crystal & space group & system & method & calculated band gap [eV] & observed \\
\hline
Ru9Al & P-6m2 & -1.5% biaxial strain in the (11-20) plane, other dimensions held & MS1 & 0.00 & - \\
Ga2TaSbO8 & Cmmm, No. 65 & at 6 GPa & B3LYP & 3.78 & - \\
ScGa2YN4 & Pmm2, No. 25 & - & HSE & 2.46 & - \\
RuAg6Pd2 & Immm, No. 71 & - & PBEsol+DMFT & 0.00 & - \\
Ir3Co4Pt & P4mm, No. 99 & - & GGA-PBEsol & 0.00 & - \\
Cs4Li2PBi & Amm2 & - & HSE & 1.29 & - \\
BiO2 & C2/c, No. 15 & - & HSE & 2.28 & optical gap = 2.0 eV (monoclinic, powder, UV-Vis diffuse reflectance) \\
BaLuP2O8 & P-3m1, No. 164 & -1% equibiaxial strain in (0001) & HSE03+SOC & 0.00 & - \\